crystal & space group & system & functional & remark & electron affinity [eV] & expt. \\
\hline
Cs$_{2}$CaCd$_{2}$S$_{4}$ & C2/m & (010) surface, film thickness 8.4 Å & r²SCAN+D3(BJ) & - & 2.33 & - \\
TlSe-type thallium indium ditelluride & I4/mcm & (101) surface, film thickness 5.4 Å & rev-vdW-DF2 & - & 4.16 & - \\
shcherbinaite (vanadium pentoxide) & - & (100) surface, film thickness 5.3 Å & PBEsol & - & 5.81 & V2O5 (Pmmn): electron affinity = 6.46 eV \\
Ba2SeH2 & P-3m1 & (10-11) surface, 17.3 Å film & TPSS & - & 0.74 & - \\
MgBeCd$_{2}$Te$_{4}$ & Cm & (010) surface, film thickness 6.6 Å & HSE06 & - & 3.36 & - \\
CdHgTe$_{2}$ & P3m1 & (11$\bar{2}$0) surface, film thickness 4.6 Å & r2SCAN & - & 3.36 & - \\
InAl3PAs3 & P3m1 & (11-20) surface, 6.1 Å film & r2SCAN & - & 4.34 & - \\
InGa$_{4}$PAs$_{4}$ & Imm2 & (010) surface, film thickness 4.0 Å & PBEsol+D3 & - & 3.67 & - \\
CdHg$_{2}$Zn$_{2}$Se$_{5}$ & I$\bar{4}$m2 & (100) surface, film thickness 4.2 Å & r²SCAN+D4 & - & 3.83 & - \\
K$_{2}$HfH$_{6}$ & P$\bar{6}$2m & (10$\bar{1}$0) surface, film thickness 10.9 Å & revTPSS & - & 0.59 & - \\
La2Pt2SbP & P3m1 & (11-20) surface, 6.6 Å film & optB88-vdW & - & 3.89 & - \\
NaLiZnO$_{2}$ & C2/m & (100) surface, film thickness 21.1 Å & HSE06 & - & 1.62 & - \\
RbGeSbBr$_{6}$ & P312 & (11$\bar{2}$0) surface, film thickness 3.6 Å & PBEsol & - & 3.82 & - \\
SrCaCu$_{2}$P$_{2}$ & P$\bar{3}$m1 & (11$\bar{2}$0) surface, film thickness 6.0 Å & HSE06 & - & 3.06 & - \\
Y$_{2}$Sc$_{3}$GaN$_{6}$ & C2/m & (100) surface, film thickness 13.7 Å & HSE06 & - & 2.05 & - \\
cubic barium fluoride & - & (110) surface, film thickness 6.5 Å & r2SCAN & - & 0.37 & - \\
Ga$_{2}$SeS & Cm & nanosheet, 1-layer-thick film & TASK & doubtful & 2.89 & - \\
PtBiSb & P2$_{1}$3 & (001) surface, film thickness 6.6 Å & HSE06 & - & 4.36 & - \\
RbKNaSb & F$\bar{4}$3m & (110) surface, film thickness 14.4 Å & PBEsol & - & 1.84 & - \\
KScSe2 & R3m & (11-20) surface, 9.8 Å film & HSE12s & - & 2.34 & - \\
tin dioxide (SnO$_{2}$) & Pnma & (001) surface, film thickness 5.6 Å & HISS & - & 5.92 & SnO2 (rutile, P42/mnm): electron affinity = 4.5 eV (approximate, from conduction band minimum versus vacuum) \\
TlCdSb & Pnma & (010) surface, film thickness 4.9 Å & r2SCAN & - & 3.47 & - \\
Co$_{2}$MoSi$_{3}$ & R3m & (11$\bar{2}$0) surface, film thickness 9.5 Å & r2SCAN & - & 4.66 & - \\
Hg$_{2}$STe & I$\bar{4}$2d & (110) surface, film thickness 4.4 Å & r²SCAN+SOC & - & 3.91 & - \\